DFT (PBEsol) predicts that neutral Va_Ga in LaCuZnGa2 [No. 119] (25-atom supercell, elemental reference states) has an E_form of 2.0 eV.

DFT (PBEsol) predicts that neutral Va_Cu (next to 4 Cu, 1 Ni and 7 Pt) in Pt5NiCu6 [No. 71] (36-atom supercell, elemental reference states) has an E_form of 1.6 eV.

DFT (r2SCAN) predicts that a neutral Sn vacancy in NiSnTe4 [P2/m] (24-atom cell, from the pure elements) (remark: doubtful: it includes the strain energy of another functional's geometry) has an E_form of 0.6 eV.

DFT (PBEsol) gives neutral Va_P (next to 2 Al and 2 Ga) in ordered In0.2Ga0.4Al0.4P [No. 119] (30-atom supercell, elemental reference states) an E_form of 3.7 eV.

DFT (PBEsol) gives a neutral Se vacancy (2-fold site) in GaSeS [P1] (36-atom cell, from the pure elements) an E_form of 0.6 eV.

PET-OMat-S (machine-learned potential) gives neutral Va_Pd in W2Ir9Pd [No. 123] (48-atom supercell, elemental reference states) an E_form of 1.4 eV.

DFT (PBEsol) predicts that neutral Va_F (next to 1 Cr) in weberite Na2NiCrF7 (44-atom supercell, elemental reference states) (remark: not the ground state) has an E_form of 5.1 eV.

PET-MAD-S 1.6 (machine-learned potential) predicts that neutral Va_S (3-fold site) in Sr2SiS4 [No. 40] (28-atom supercell, elemental reference states) has an E_form of 3.3 eV.